Calculated properties

[DD-RSH-CAM] ordered AlTa0.5Nb0.5O4 (space group Cm, no. 8), neutral Al vacancy (VAl) (site 1 of 2), 36-atom host supercell: calculated HOMO-LUMO gap = 4.371 eV, total spin moment ms of the cell = 3 μ_B, largest single-site spin moment (m_max) = 0.819 μ_B
[HISS] chalcopyrite CuAlSe2 (space group I-42d, no. 122), Te atom occupying an Al lattice site (TeAl), with 10% tellurium: calculated HOMO-LUMO gap = 1.216 eV, total spin moment ms of the cell = 1 μ_B, largest single-site spin moment (m_max) = 0.282 μ_B
[r²SCAN] LiBeSb (space group Cmc21, no. 36), Cd atom occupying a Li lattice site (CdLi), on 1 of 8 sublattice sites: calculated HOMO-LUMO gap = 0.000 eV
[GGA-PBEsol] monoclinic Ga2O3, Ni atom occupying a Ga lattice site (NiGa) (6-fold site), with 8.33% nickel: calculated HOMO-LUMO gap = 0.328 eV